Simulation summary

amorphous InGaZnO4 of low density (5.53 g/cm³), O atom (bonded to 2 In, 1 Ga and 1 Zn; 2.27 Å from the defect) at interstitial H (charge -1; as a hydroxyl; nearest metals Zn at 2.4 Å, Ga at 2.5 Å, In at 2.5 Å, In at 2.8 Å and Ga at 3.2 Å) | HSE06 on r²SCAN geometries (remark: such values missed their lab check; a learned potential made the glass; metals trap two of the electrons, and in HSE06 such forms are almost never as stable as charge +1; includes a lasting rearrangement of the glass) | ¹⁷O quadrupole coupling C_Q (eQV_zz/h): 3.52 MHz
amorphous oxide with a metal composition of In:Ga:Zn = 4:2:3, O atom (bonded to 1 In and 2 Ga at 1.96 to 2.22 Å), defect-free, melt-quenched sample 1 | r²SCAN with semicore states (remark: such values missed their lab check; a learned potential made the glass; the sign means little, as η is near 1) | ¹⁷O quadrupole coupling C_Q (eQV_zz/h): 3.40 MHz